harmonic transition-state theory on rev-vdW-DF2 gives the surface dissociation step H2(ad) → 2 H(ad) on molybdenum(110) with a pre-existing hydrogen coverage of 8.0 atoms per nm² (1.12 nm² cell) (remark: this method missed its lab check on clean surfaces' barriers) a log10 of the backward rate constant in site⁻¹ s⁻¹ at 300 °C and unit coverages of 5.1 and a common logarithm of the reaction probability per surface collision from the gas phase at 300 °C, layer blocking not included of 0.0.
scalar-relativistic ωB97M-V predicts that a free pair of neutral titanium and cadmium atoms (lowest electronic state found, relative to the separate atoms) (remark: not checked against measurements) has an E_int at R = 2.2 Å of 1.690 eV, an E_int at R = 2.4 Å of 0.822 eV and an E_int at R = 2.6 Å of 0.438 eV.
r²SCAN + spin-orbit coupling + Boltzmann transport with a constant mean free path predicts that tetragonal YBi2Cu2O4Se2 [I4/mmm, No. 139] (r2SCAN structure) (remark: not checked against measurements) has an orbital magnetoresistance with the field perpendicular to the current (three-axis average, field × mean free path = 100 T nm) of 1.5 %, an orbital magnetoresistance with the field perpendicular to the current (three-axis average, field × mean free path = 1000 T nm) of 48 %, a longitudinal orbital magnetoresistance Δρ/ρ at Bℓ = 100 T nm, averaged over three axes of 0.23 % and a longitudinal orbital magnetoresistance Δρ/ρ at Bℓ = 1000 T nm, averaged over three axes of 5.0 %.
r²SCAN on HSE06 geometries gives the As_Si–Mg_Si center in alpha-quartz silica (charge 0, spin 1/2, about C1 symmetry, nucleus: Si with 4 O at 1.61 Å, 1.61 Å from the atom with the most spin) (remark: HSE06, which gave the structure, may spread the hole too far) a net spin within the atom's Voronoi cell of -0.002 electrons.
r²SCAN+rVV10//rev-vdW-DF2 predicts that conversion of the ring species cyclo[C(CF3)CHC(CF3)OSiHO]* to cyclo[C(CF3)CHC(CF3)OSiO]* with release of H* onto Rh(111) (remark: the same calculation in rev-vdW-DF2 missed its lab check; the slab's lower magnetic state isn't used) has an activation barrier relative to the adsorbed reactant of 0.40 eV.
HSE06 gives polar orthorhombic (Pca21) Hf0.5Zr0.5O2 with Ba on 6.25% of the cation sites and compensating vacancies on 3.12% of the O sites (stress-free, one quasi-random Hf15Zr15Ba2O62 cell) a mean static k value at fixed strain of 24.0, an εaa(0) at fixed strain, a being the long axis of 22.0, a static dielectric tensor component ε22 at constant strain of 23.8 and a clamped static relative permittivity along the polar axis c of 26.3.
ωB97M-V/SMD//B3LYP-D4 predicts that F⁻-assisted hydrolysis of the Si–O bond in Si(OSiH3)F2-OSiH3 (SiO2 cluster model) in aqueous solution (3 further explicit waters, etchant at 1 mol/L, associative path) (remark: this method missed its lab check) has an electronic energy of the post-reaction complex with respect to the separated reactants of -43.6 kJ/mol.
r²SCAN+rVV10 gives one CH4 molecule in hydrogenated a-SiCN containing 21 atom % H (Si46N32C26H28 supercell) (at one cell's bottleneck, in a ring of 7 Si, 5 C and 2 N atoms, centred 1.33 Å from the nearest atom of the undisturbed glass, closest contact H to H 1.50 Å, at the transition state) (remark: the glass is a bond-switching model; bonds of the glass change; for the intact gas, which may also react with the glass) a 7th highest harmonic frequency of the guest (host atoms fixed) of 1370 cm-1, a 8th highest harmonic frequency of the guest (host atoms fixed) of 1350 cm-1, a 9th highest harmonic frequency of the guest (host atoms fixed) of 1340 cm-1, a 10th highest harmonic frequency of the guest (host atoms fixed) of 760 cm-1, a 11th highest harmonic frequency of the guest (host atoms fixed) of 560 cm-1 and a 12th highest harmonic frequency of the guest (host atoms fixed) of 400 cm-1.